crystal & space group & system & functional & remark & result \\
\hline
Ag4Hg2SeSI4 & Cm, #8 & - & mBJ & - & mean electron effective mass 0.37 m_e \\
Ba2CdSe3 & Pnma, #62 & Ga(Cd) defect, 1 of 8 replaced & HSE06 & - & calculated widest gap near the Fermi level 1.828 eV; calculated gap between filled and empty levels 0.000 eV \\
CoAlF6 & R-3 & - & HSE06 & - & largest spin moment on one atom 3.357 μB \\
RhPt8Pd2 & C2/m & - & MVS & - & density of states within about 0.4 eV of the Fermi level 1.480 states/eV per atom \\
In2Ga2AlAs5 & I-4m2, #119 & As(In)[0] defect, pure-element reservoirs, 30-atom supercell & PET-OMat-S (machine-learned potential) & - & formation energy 1.48 eV \\
trititanium aluminide (Ti3Al) & Pmmn, #59 & (1 0 0) surface, thickness t = 9.2 Å & r²SCAN+rVV10 & doubtful: it includes the strain energy of another functional's geometry & surface energy 2.26 J/m2 \\
MgGa5 & C2/m, #12 & (1 1 0) surface, thickness t = 14.7 Å & r²SCAN & - & work function 4.30 eV \\
Ta3NbV6Si6 & Amm2, #38 & Sn(Ta) defect (next to 5 Si, 2 Ta and 8 V), 1 of 6 replaced & r²SCAN+SOC & - & density of states within about 0.4 eV of the Fermi level 0.687 states/eV per atom \\
Cd6S5Se & P1, #1 & P(S) defect (site 5 of 5), 1 of 10 replaced & LDA & doubtful & net spin moment of the cell 0.149 μB; largest spin moment on one atom 0.073 μB \\
Ba4Ag2Ga & R-3m & neutral Ba vacancy (13-fold site), 28-atom cell, from the pure elements & MACE-MPA-0 (machine-learned potential) & - & formation energy 1.44 eV \\
Sr3Cu2Ge3 & Cmcm, #63 & (0 0 1) surface, thickness t = 7.9 Å & r²SCAN & - & mean distance to the nearest neighbour 2.680 Å; distance between the film's outermost nuclei 5.921 Å; shortest distance between two atoms 2.390 Å \\
CaScBi2 & R-3m, #166 & - & SevenNet-l3i5 (machine-learned potential) & without LO-TO splitting & highest zone-center phonon frequency 167 cm-1 \\
AgPS & Pnma, #62 & - & r²SCAN & - & formation energy -0.17 eV/atom \\
Ta6Nb5 & C2/m, #12 & (0 0 1) surface, thickness t = 12.4 Å & GGA-PBEsol & - & work function 3.95 eV \\
Y2RuCo & Fm-3m, #225 & - & GGA-PBEsol & - & lowest optical phonon at the zone centre (negative if imaginary) 142.3 cm⁻¹ \\
VMnRuZn & F-43m & (110) surface, 8.3 Å film & GGA-PBEsol & doubtful & work function 4.73 eV \\